{"compound": "TiN(111) contact to Si(111) with arsenic substituted for silicon at the interface", "system": "areal density 1.95 × 10¹⁴ cm⁻²", "method": "HSE06", "remark": "a lone dopant may differ; an idealized interface; the same calculation in r2SCAN failed its lab check", "relative energy when substituting for Si in the bulk-like region of Si (main interface site = 0) [eV]": 1.10, "energy difference ΔE (substitutional site in the 3rd Si atomic plane minus main interfacial site) [eV]": 0.00}
{"compound": "Cmcm VB(010) on P4/nmm BaHfN2(001)", "method": "r²SCAN+rVV10 with HSE06 band edges", "remark": "this method failed a lab check: a barrier's change between two metals on one substrate", "electron injection barrier [eV]": -0.04, "hole injection barrier [eV]": 2.18}
{"compound": "orthorhombic NiSi(111)/tetragonal Ba₂PbO₄(001)", "method": "r²SCAN+rVV10", "remark": "this method failed a lab check: work of separation", "work of separation W_sep [J/m²]": 1.82}
{"compound": "cubic SrHg(110)/orthorhombic CrSBr(001) stack", "method": "r²SCAN+rVV10 with HSE06 band edges", "remark": "this method failed a lab check: a barrier's change between two metals on one substrate", "electron injection barrier [eV]": 0.30, "hole injection barrier [eV]": 1.43}
{"compound": "HfSi on InGaP2(110)", "method": "r²SCAN with HSE06 band edges", "remark": "this method failed a lab check: a barrier's change between two contacts on one III–V crystal; this method failed a lab check: a barrier's change between two nitrides or other such compounds on Si or Ge", "electron injection barrier [eV]": 0.50, "hole injection barrier [eV]": 1.23}
{"compound": "InAlAs (43.75% In)/In₀.₈₇₅Ga₀.₁₂₅As₀.₅P₀.₅ heterostructure, coherently strained to (110)-oriented InP", "method": "HSE06 with spin–orbit coupling", "conduction band discontinuity ΔEc (positive if higher in In₀.₈₇₅Ga₀.₁₂₅As₀.₅P₀.₅) [eV]": -0.481, "valence band discontinuity ΔEv (positive if higher in In₀.₄₃₇₅Al₀.₅₆₂₅As) [eV]": -0.127, "calculated bandgap of In₀.₄₃₇₅Al₀.₅₆₂₅As [eV]": 1.497, "calculated bandgap of In₀.₈₇₅Ga₀.₁₂₅As₀.₅P₀.₅ [eV]": 0.889}
{"compound": "Pa-3 RuSe2(100) on F-43m LiAlGe(100)", "method": "r²SCAN+rVV10 with HSE06 band edges", "valence band discontinuity ΔEv (positive if higher in RuSe₂) [eV]": -1.29, "conduction band discontinuity ΔEc (positive if higher in RuSe₂) [eV]": -0.39}
{"compound": "Sc₃Si₅ in contact with Ge(110)", "method": "r²SCAN", "interface energy E_int [J/m²]": 0.09}
{"compound": "cubic MgSe₂(110)/trigonal CuScS₂(112̄0)", "method": "r²SCAN+rVV10", "work of separation W_sep [J/m²]": 1.00, "smallest cross-interface atomic separation [angstrom]": 2.48, "interfacial dipole [eV]": 0.09}
{"compound": "cubic C(100)/tetragonal Ba₂ZrS₄(001) heterojunction", "method": "r²SCAN+rVV10 with HSE06 band edges", "valence band discontinuity ΔEv (positive if higher in C) [eV]": 0.66, "conduction band discontinuity ΔEc (positive if higher in C) [eV]": 4.61}
{"compound": "GaN covered by a-Ga₀.₈Zr₀.₂O₁.₆", "method": "dielectric-dependent PBE0", "remark": "a learned potential made the glass", "calculated band-gap energy of the gate insulator [eV]": 5.125}
{"compound": "PdZn in contact with GaN(101̄0)", "method": "r²SCAN", "interface energy E_int [J/m²]": 1.84}